Simulation summary

According to CCSD(T)//ωB97X-D3(BJ), gaseous TaCl (name: tantalum monochloride) (remark: not checked against measurements; not a one-electron transition, so may not be a spectrum's first strong band) has a vertical detachment energy (VDE) of the anion of 1.36 eV. According to CCSD(T)//ωB97X-D3(BJ), gaseous CH2I2 (name: diiodomethane) (remark: not checked against measurements; not a one-electron transition, so may not be a spectrum's first strong band) has a vertical detachment energy of the anion (weakly bound fragments) of 3.23 eV. At the ωB97M-V//ωB97X-D3(BJ) level, gaseous BrF (name: bromine monofluoride) (remark: not checked against measurements; spin-contaminated) shows a vertical detachment energy (VDE) of the anion of 3.92 eV. According to B2GP-PLYP-D3(BJ)//ωB97X-D3(BJ), gaseous RhCp(PH3) (name: (cyclopentadienyl)(phosphine)rhodium) (remark: not checked against measurements) has a vertical detachment energy (VDE) of the anion of 1.51 eV. At the PBE0-D3(BJ)//ωB97X-D3(BJ) level, gaseous MoCpH(CO)2 (name: dicarbonyl(cyclopentadienyl)hydridomolybdenum) (remark: not checked against measurements) shows a vertical detachment energy (VDE) of the anion of 2.29 eV. At the CCSD(T)//ωB97X-D3(BJ) level, gaseous TiF4 (name: titanium tetrafluoride) (remark: not checked against measurements; a large triples correction) shows a vertical detachment energy (VDE) of the anion of 2.64 eV. At the CCSD(T)//ωB97X-D3(BJ) level, gaseous ZrS (name: zirconium monosulfide) (remark: not checked against measurements) shows a vertical detachment energy (VDE) of the anion of 1.62 eV. According to ωB97M-V//ωB97X-D3(BJ), gaseous WI5 (name: tungsten pentaiodide) (remark: not checked against measurements; unsure, as CCSD(T) disagrees; probably a little low, as the bonds to iodine come out too short) has a vertical detachment energy (VDE) of the anion of 3.81 eV. According to PBE0-D3(BJ)//ωB97X-D3(BJ), gaseous Ru(OH) (name: hydroxoruthenium) (remark: not checked against measurements; a ground state's spin is unsure; not a one-electron transition, so may not be a spectrum's first strong band) has a vertical detachment energy (VDE) of the anion of 0.98 eV. At the PBE0-D3(BJ)//ωB97X-D3(BJ) level, gaseous PtI (name: platinum monoiodide) (remark: not checked against measurements; includes a large, rough spin-orbit shift; an electronic state is unsure; probably a little low, as the bonds to iodine come out too short) shows a vertical detachment energy (VDE) of the anion of 2.09 eV. According to B2GP-PLYP-D3(BJ)//ωB97X-D3(BJ), gaseous NiH2 (name: nickel dihydride) (remark: not checked against measurements) has a vertical detachment energy (VDE) of the anion of 2.19 eV. At the r²SCAN-D4//ωB97X-D3(BJ) level, gaseous RuFCl3 (name: trichlorofluororuthenium) (remark: not checked against measurements) shows a vertical detachment energy (VDE) of the anion of 4.28 eV. At the ωB97M-V//ωB97X-D3(BJ) level, gaseous MoCp(NO) (name: (cyclopentadienyl)(nitrosyl)molybdenum) (remark: not checked against measurements; spin-contaminated) shows a vertical detachment energy (VDE) of the anion of 1.60 eV. According to PBE0-D3(BJ)//ωB97X-D3(BJ), gaseous Cu(acac)(NCMe) (name: (acetonitrile)(acetylacetonato)copper) (remark: not checked against measurements; the ion is at best metastable) has a vertical detachment energy (VDE) of the anion of 1.15 eV. At the CCSD(T)//ωB97X-D3(BJ) level, gaseous TaOBr (name: bromooxotantalum) (remark: not checked against measurements) shows a vertical detachment energy (VDE) of the anion of 2.07 eV. At the r²SCAN-D4//ωB97X-D3(BJ) level, gaseous TaCl2Br (name: bromodichlorotantalum) (remark: not checked against measurements) shows a vertical detachment energy (VDE) of the anion of 1.79 eV. According to CCSD(T)//ωB97X-D3(BJ), gaseous SeCl(SMe) (name: chloro(methanethiolato)selenium) (remark: not checked against measurements; spin-contaminated) has a vertical detachment energy (VDE) of the anion of 2.89 eV. According to r²SCAN-D4//ωB97X-D3(BJ), gaseous Mo(CO)(PF3) (name: carbonyl(trifluorophosphine)molybdenum) (remark: not checked against measurements) has a vertical detachment energy (VDE) of the anion of 1.78 eV. According to r²SCAN-D4//ωB97X-D3(BJ), gaseous BCl3(PMe3) (name: trichloro(trimethylphosphine)boron) (remark: not checked against measurements; the ion is at best metastable) has a vertical detachment energy of the anion (weakly bound fragments) of 2.07 eV. According to B2GP-PLYP-D3(BJ)//ωB97X-D3(BJ), gaseous PdF2 (name: palladium difluoride) (remark: not checked against measurements) has a vertical detachment energy (VDE) of the anion of 4.04 eV. At the PBE0-D3(BJ)//ωB97X-D3(BJ) level, gaseous HfCpH (name: (cyclopentadienyl)hydridohafnium) (remark: not checked against measurements) shows a vertical detachment energy (VDE) of the anion of 0.35 eV. At the CCSD(T)//ωB97X-D3(BJ) level, gaseous WOS (name: oxosulfidotungsten) (remark: not checked against measurements) shows a vertical detachment energy (VDE) of the anion of 2.64 eV. At the PBE0-D3(BJ)//ωB97X-D3(BJ) level, gaseous MnI3 (name: manganese triiodide) (remark: not checked against measurements; includes a large, rough spin-orbit shift; probably a little low, as the bonds to iodine come out too short) shows a vertical detachment energy (VDE) of the anion of 4.40 eV. At the PBE0-D3(BJ)//ωB97X-D3(BJ) level, gaseous CHF2Br (name: bromodifluoromethane) (remark: not checked against measurements; not a one-electron transition, so may not be a spectrum's first strong band) shows a vertical detachment energy of the anion (weakly bound fragments) of 3.63 eV.